Calculated properties

The (1 0 0) face of tetragonal Ag2TeI4 (I4/m, #87) (4.0 Å film) was studied in GGA-PBEsol (remark: doubtful), where its workfunction equals 5.5 eV.
Within vdW-DF-cx, the (0 1 0) face of orthorhombic GaIn4Te5 (Immm, #71) (12.3 Å film) is found to have a calculated VBM–CBM gap of 0.0 eV.
The (1 0 0) face of orthorhombic MnZr2Hf3 (Cmmm, #65) (7.3 Å film) was studied in r²SCAN, where its average nearest-neighbor distance equals 2.750 angstrom, its vertical distance between the film's topmost and bottommost nuclei equals 5.104 angstrom and its smallest interatomic separation equals 2.523 angstrom.
Within HSE, tetragonal Co2IrHf2 (P4/mbm, #127) (remark: doubtful: it includes the strain energy of another functional's geometry) is found to have an E_f of -0.3 eV atom⁻¹.
A neutral P-on-Cu antisite (4-fold site) in triclinic Cu2Zr2P3 (P-1, #2) (28-atom cell) was studied in LDA, where its D(E) averaged from about 0.4 eV below to about 0.4 eV above E_F equals 0.351 states/eV per atom.
tetragonal Ni5Mn2Cr (I4/mmm, #139) was studied in MEAM (force field), where its elastic stiffness c44 equals 87.11 GPa, its highest phonon frequency at q = 0 for the cell used in the calculation equals 300.7 1/cm, its Poisson's ratio (Voigt–Reuss–Hill average) equals 0.335, its aggregate compressional wave velocity V_P equals 5.634 km s⁻¹, its aggregate shear-wave velocity V_S equals 2.809 km s⁻¹ and its θ_D from elastic constants equals 416.8 K.
The (11-20) face of rhombohedral Ga4CoRu2Sc (R-3m, #166) (4.2 Å film) was studied in PET-OMat-S (machine-learned potential), where its surface energy σ equals 1.2 J/m^2.
monoclinic Ni2ZrHf3Ge2Si2 (Cm, #8) was studied in SevenNet-l3i5 (machine-learned potential), where its volume equals 16 Å³ per atom.
Within HSEsol, the (1 0 0) face of orthorhombic Zn3SSeTe (Imm2, #44) (6.0 Å film) (remark: doubtful: it includes the strain energy of another functional's geometry) is found to have a surface energy σ of 0.4 J/m^2.
Within GGA-PBEsol, CaBe2Ge2-type Ir2YSi2 is found to have a D(E) averaged from about 0.4 eV below to about 0.4 eV above E_F of 0.473 states/eV per atom.
Within HSE, a neutral Se-site vacancy (next to 1 Ta and 2 W) in a sheet of WTaS2Se2 (36-atom cell) (remark: doubtful) is found to have a workfunction of 5.7 eV.
The (1 1 0) face of tetragonal AlAgYLa (P4mm, #99) (7.6 Å film) was studied in r2SCAN+SOC, where its surface energy σ equals 1.0 J/m^2.
A slab model of the (100) surface of CoRh2Se6 (about 9 Å thick (on the ordered crystal's own axes), with Te for the outermost Se) was studied in PBEsol+DMFT, where its largest long-lived d-shell local moment in the paramagnetic state equals 0.185 Bohr magnetons, its largest instantaneous d-electron local moment equals 1.395 Bohr magnetons and its mass enhancement factor equals 1.201.
A neutral Hf-site vacancy (next to 3 C and 1 N) in rhombohedral Hf2CN (R3m, #160) (28-atom cell, from the pure elements) was studied in optB88-vdW (remark: doubtful: it includes the strain energy of another functional's geometry), where its defect formation enthalpy ΔH_f equals 5.5 eV.
The (110) surface of MgLaNiAl (Cmc21) (4.0 Å film) was studied in HISS+SOC, where its calculated VBM–CBM gap equals 0.0 eV.
Within HSE, a neutral Ti-site vacancy (site 1 of 3) in monoclinic Ti3Si5C8 (Pm, #6) (32-atom cell) is found to have a calculated largest eigenvalue gap in the neighborhood of the Fermi level of 0.811 eV and a calculated HOMO-LUMO gap of 0.811 eV.
Fe-site Ti in cubic FeNaFr2Cl6 (Fm-3m, #225) (1 in 4) was studied in HSE (remark: doubtful), where its calculated largest eigenvalue gap in the neighborhood of the Fermi level equals 2.144 eV, its calculated HOMO-LUMO gap equals 0.470 eV, its total magnetization of the cell equals 14 Bohr magnetons and its largest atomic spin magnetic moment equals 4.121 Bohr magnetons.
Within LDA, a neutral Ir-on-Mg antisite in tetragonal Ir3Nb2Mg (P4/mmm, #123) (24-atom cell, from the pure elements) (remark: doubtful: it includes the strain energy of another functional's geometry) is found to have a defect formation enthalpy ΔH_f of 2.2 eV.
The (1 1 0) face of half-Heusler GaLiSi (22.6 Å film) was studied in HSE (remark: doubtful: it includes the strain energy of another functional's geometry), where its surface energy σ equals 0.9 J/m^2.
The (0 0 1) face of orthorhombic RuW5Ta6 (Immm, #71) (6.8 Å film) was studied in N12, where its calculated VBM–CBM gap equals 0.0 eV.
Within r²SCAN, the (1 0 0) face of tetragonal Pd6MnMg (I4mm, #107) (3.9 Å film) is found to have a total magnetic moment per atom of 0.6 μB/atom.
Within mBEEF, neutral H at an interstitial site in tetragonal InZnAu14 (P4/mmm, #123) (32-atom cell, from the pure elements) (remark: doubtful: it includes the strain energy of another functional's geometry) is found to have a defect formation enthalpy ΔH_f of 0.8 eV.
Y3NiCu2Al3 (P-62m) was studied in r²SCAN, where its D(E) averaged from about 0.2 eV below to about 0.2 eV above E_F equals 0.711 states/eV per atom.
Within GGA-PBEsol, Hf2Pt2InSb (I-42d) is found to have an isotropic shear modulus μ (Hill approximation) of 66.90 GPa, an E_Hill of 175.0 GPa, an elastic stiffness c11 of 227.0 GPa, an elastic stiffness c12 of 114.2 GPa, an elastic stiffness c13 of 114.1 GPa and an elastic stiffness c33 of 224.7 GPa.